DFT results

* Ni₂Zr₂GeSb (space group Fdd2): PBEsol density of states within about 0.4 eV of the Fermi level 0.402 states/eV per atom
* CsCl-type RhAl, bismuth-for-aluminum substitution, 1-in-16 replacement: r2SCAN+rVV10 density of states within about 0.4 eV of the Fermi level 0.467 states/eV per atom
* Ni2AuSe3 (space group P-3m1): HSE06 density of states within about 0.4 eV of the Fermi level 0.172 states/eV per atom
* hafnium gallium antimonide Hf₆GaSb₂ (space group P6̄2m), Bi_Sb center, 1 in every 6 substituted: WC density of states within about 0.4 eV of the Fermi level 0.406 states/eV per atom
* D024 TiPd3 (space group P63/mmc), Pb substituting for Ti (site 2 of 2), 1 in 12: r2SCAN density of states within about 0.4 eV of the Fermi level 0.383 states/eV per atom
* ordered Hf₀.₅Ti₀.₅Ir₂Zn (space group P4/mmm), V_Zn⁰ center (site 1 of 2), supercell size: 32 atoms: PBEsol density of states within about 0.4 eV of the Fermi level 0.261 states/eV per atom
* Mg4Au2Zn (space group R-3m), In substituting for Zn, 1 in 7: PBEsol density of states within about 0.4 eV of the Fermi level 0.293 states/eV per atom
* Y5ZrSb6 (space group C2/m): AM05 density of states within about 0.4 eV of the Fermi level 0.297 states/eV per atom